Calculated properties

Compound, Space group, System, Method, γ_surf [J/m²], experiment
(11-20)-oriented iridium trioxide surface, R-3c, thickness t = 9.6 Å, r²SCAN+D3(BJ)-ATM, 1.11, -
(11-20)-oriented radium oxide surface, P6_3/mmc, thickness t = 15.5 Å, PBEsol, 0.53, -
(11-20)-oriented wurtzite cadmium oxide surface, -, thickness t = 7.2 Å, PBEsol+D3, 1.19, "CdO (Fm-3m): mean surface energy = 0.5 J/m² (rough surface enthalpy from heat of dissolution of powder, heat of solution calorimetry)"
(101)-oriented rubidium calcium fluoride surface, P4/mbm, thickness t = 14.5 Å, r²SCAN+D3(BJ)-ATM, 0.81, -